GGA-PBEsol predicts that CaMg3Se4 in Cm has a static dielectric constant of 7.4. GGA-PBEsol gives BeCuInSe3 in Cm a θ_D^el of 276.2 K. PET-OMAD-S (machine-learned potential) predicts that Cd2MgSTe2 in Cm has an enthalpy of formation of -0.62 eV/atom. HSE predicts that Ni2Ge in P63/mmc (biaxial ε_∥ = +1%, (11-20) plane) has a D(E) averaged from about 0.2 eV below to about 0.2 eV above E_F of 0.415 states/eV per atom, an energy relative to the unstrained structure of 1.473 meV atom⁻¹ and a mean biaxial stress (tension positive) of 2.080 GPa. GGA-PBEsol predicts that Y2RuSi in P4/mmm (remark: without LO-TO splitting) has a highest phonon wavenumber at q = 0 (without LO–TO splitting) of 237 cm-1. GGA-PBEsol predicts that AlVO4 in P2/c (at p = 3 GPa) has a computed E_g^dir of 1.605 eV. MACE-MPA-0+D3(BJ) (machine-learned potential) gives CaZn3O4 in P-4m2 an enthalpy of formation of -1.89 eV/atom. GGA-PBEsol gives ZrVRu2 in Fm-3m a D(E) averaged from about 0.2 eV below to about 0.2 eV above E_F of 1.228 states/eV per atom, a mean Fermi speed of 2.387 10⁵ m/s, a G_H of 66.72 GPa, a Young's modulus (Voigt–Reuss–Hill average) of 182.2 GPa, a C11 of 318.0 GPa and a C12 of 180.0 GPa.